Sr2CuRuO6 in No. 8 by DFT (r2SCAN) -> bulk elastic modulus 147 GPa
CuNi3S8 in No. 148 by DFT (r2SCAN) -> bulk elastic modulus 92 GPa
Pd2AgZn in P4/mmm by DFT (r2SCAN) -> bulk elastic modulus 145 GPa
BiAuS2 in R-3m by r²SCAN+rVV10 -> bulk elastic modulus 55 GPa
Ti5NiIr4 in No. 123 by DFT (r2SCAN) -> bulk elastic modulus 229 GPa
Y4PtPTe2 in No. 10 by r²SCAN+rVV10 -> bulk elastic modulus 72 GPa
BaAl2O4 in P6322 by DFT (r2SCAN) -> bulk elastic modulus 94 GPa
BaPtO3 in No. 186 by DFT (r2SCAN) -> bulk elastic modulus 71 GPa
HfCoRuAl in No. 216 by DFT (r2SCAN) -> bulk elastic modulus 204 GPa
Sr4Ag in Fdd2 by DFT (r2SCAN) -> bulk elastic modulus 15 GPa
In6IrSe2S in No. 1 by r²SCAN+rVV10 -> bulk elastic modulus 41 GPa
BaAuIn2Al in No. 107 by DFT (r2SCAN) -> bulk elastic modulus 56 GPa
K2TeS3 in P21/c by r²SCAN+rVV10 -> bulk elastic modulus 15 GPa
RbGeIO6 in No. 149 by DFT (r2SCAN) -> bulk elastic modulus 62 GPa
Ni3VSe3S in No. 160 by DFT (r2SCAN) -> bulk elastic modulus 46 GPa
SrZr(BO3)2 in R-3 by DFT (r2SCAN) -> bulk elastic modulus 110 GPa